When the transition state of the gas-phase oxidative addition Rh(Me-amd)(CO)2 + SiH2Cl2 → Rh(Me-amd)(SiH2Cl)Cl(CO)2 (singlet path; Me-amd: N,N'-dimethylacetamidinate) is calculated with ωB97X-D3(BJ), the r_Si–Cl (breaking bond) is 2.22 Å, the Si–Cl Mayer BO (bond being broken) is 0.78, the forming Rh–Si bond length is 2.53 Å, the Mayer bond order between the bond-forming Rh and Si atoms is 0.55, the forming Rh–Cl bond length is 2.58 Å and the Mayer bond order between the bond-forming Rh and Cl atoms is 0.41.
When the reactant complex (RC) of the oxidative addition Mo(CH2CHCHCH2)2(g) + SiH2Cl2(g) → Mo(CH2CHCHCH2)2(SiH2Cl)Cl(g) (in the S = 1 spin state) is calculated with ωB97X-D3(BJ), the scissile Si–Cl bond distance is 2.08 Å, the silicon-chlorine bond order from Mayer analysis for the bond that the reaction breaks is 0.97, the separation of the molybdenum and silicon atoms between which the reaction forms a bond is 3.36 Å, the molybdenum-silicon bond order from Mayer analysis for the bond that the reaction forms is 0.08, the separation of the molybdenum and chlorine atoms between which the reaction forms a bond is 2.54 Å and the molybdenum-chlorine bond order from Mayer analysis for the bond that the reaction forms is 0.38.
We ran ωB97X-D3(BJ) on the reactant complex of the gas-phase ligand exchange RhH2Cl + SiH4 → RhH3 + SiH3Cl (singlet) and found that its separation of the silicon and chlorine atoms between which the reaction forms a bond is 4.43 Å and its silicon-chlorine bond order from Mayer analysis for the bond that the reaction forms is 0.06.
We ran ωB97X-D3(BJ) on the transition state for gas-phase ligand exchange between RuHCl3 and SiH4 to give RuH2Cl2 and SiH3Cl (reaction path with spin multiplicity 1) (remark: spin-contaminated) and found that its forming Si–Cl bond length is 2.41 Å and its Mayer bond order between the bond-forming Si and Cl atoms is 0.51.
When the product complex of the gas-phase ligand exchange RhCl(PF3)2 + SiH2I2 → RhI(PF3)2 + SiH2ClI (singlet) is calculated with ωB97X-D3(BJ), the separation of the silicon and chlorine atoms between which the reaction forms a bond is 2.06 Å and the silicon-chlorine bond order from Mayer analysis for the bond that the reaction forms is 1.13.
We ran ωB97X-D3(BJ) on the gas-phase Al(CH3)2Cl + Si2Cl6 silylation product complex before separation into Al(SiCl3)(CH3)2 and SiCl4 (total electron spin 0) and found that its separation of the silicon and chlorine atoms between which the reaction forms a bond is 2.06 Å and its silicon-chlorine bond order from Mayer analysis for the bond that the reaction forms is 1.07.
We ran ωB97X-D3(BJ) on the prereaction complex for gas-phase formation of SiHCl(OH)2 and HCl from SiHCl2OH and H2O by protonolysis (total electron spin 0) and found that its scissile Si–Cl bond distance is 2.05 Å, its silicon-chlorine bond order from Mayer analysis for the bond that the reaction breaks is 1.14, its scissile H–O bond distance is 0.97 Å, its hydrogen-oxygen bond order from Mayer analysis for the bond that the reaction breaks is 0.98, its separation of the silicon and oxygen atoms between which the reaction forms a bond is 3.39 Å and its silicon-oxygen bond order from Mayer analysis for the bond that the reaction forms is 0.05.